Calculated properties

bare amorphous Al2O3, surface Al atom (bonded to 3 O, and to O of the adsorbate; 0.1 Å below the adsorbate-free surface's top heavy atom) beside reacted acetic acid (split into C2H3O2 (on Al) and H (on O)), coverage 0.90 per nm²; HSE06 ΔSCF on r2SCAN+rVV10 geometries (remark: one small patch, and a learned potential made the glass; its calibration, in a metal, may not carry over; other products may be lower); Al 2p3/2 core-level binding energy (CLBE, from the surface's pre-adsorption vacuum level, aligned to one measured peak): 79.79 eV